First-principles data

V3MoSiB4 (space group Pmmn) | DFT (PBE) | bulk modulus: 263 GPa
cubic Cs$_3$InCl$_6$ (cesium indium chloride) (space group F$\bar{4}$3m, #216) | DFT (r2SCAN) | bulk modulus: 14 GPa
Rb2AgVS4 (space group Fddd) | r²SCAN+rVV10 | bulk modulus: 22 GPa
monoclinic Rb$_2$VO$_2$(AsO$_4$) (space group P2$_1$, #4) | DFT (r2SCAN) | bulk modulus: 18 GPa
monoclinic Ba$_5$PbP$_2$ (barium lead phosphide) (space group C2/c, #15) | r²SCAN+rVV10 | bulk modulus: 29 GPa
Pb2TeSe (space group R-3m) | r²SCAN+rVV10 | bulk modulus: 49 GPa
cubic ZnIr$_2$Se$_4$ (zinc iridium selenide) (space group Fd$\bar{3}$m, #227) | DFT (r2SCAN) | bulk modulus: 101 GPa
LuMgAu (space group P-62m) | DFT (r2SCAN) | bulk modulus: 83 GPa
tetragonal CaFe$_2$Si$_2$ (calcium iron silicide) (space group I4/mmm, #139) | DFT (r2SCAN) | bulk modulus: 106 GPa
K4Zn3Ga2Sb3 (space group P-6m2) | r²SCAN+rVV10 | bulk modulus: 29 GPa
ScCo2Ga (space group Fm-3m) | DFT (r2SCAN) | bulk modulus: 166 GPa
Rb2ReF6 (space group P-3m1) | DFT (r2SCAN) | bulk modulus: 30 GPa
orthorhombic TlBaBiSnTe$_5$ (space group Cmc2$_1$, #36) | r²SCAN+rVV10 | bulk modulus: 27 GPa
orthorhombic HfFeH$_3$ (hafnium iron hydride) (space group Cmcm, #63) | DFT (r2SCAN) | bulk modulus: 162 GPa
Bi13O12Cl15 (space group P-1), no spin | r²SCAN+rVV10 | bulk modulus: 33 GPa
Mo2MnB3 (space group Cmcm) | DFT (r2SCAN) | bulk modulus: 275 GPa